Calculated properties

[HSE06] Cs2PtIClBr2 [Pm, monoclinic]: bulk modulus B = 8 GPa
[PET-OMAD-S (machine-learned potential)] Ga6AlBP4Sb4 [Cm, monoclinic]: bulk modulus B = 65 GPa
[Stillinger-Weber (force field)] Cd2Zn4S3Se3 [Cm, monoclinic]: bulk modulus B = 68 GPa
[MACE-MPA-0 (machine-learned potential)] V5RuFe4 [P4/mmm, tetragonal]: bulk modulus B = 180 GPa
[PBEsol] Ba4AgIn [P4/mmm, tetragonal]: bulk modulus B = 16 GPa
[PBEsol] TaMnCo2 [Fm-3m, cubic]: bulk modulus B = 219 GPa
[MACE-MPA-0 (machine-learned potential)] Sc8Te3S5Se2 [P1, triclinic]: bulk modulus B = 55 GPa
[PBEsol] GaAl2As2Sb [Imm2, orthorhombic]: bulk modulus B = 65 GPa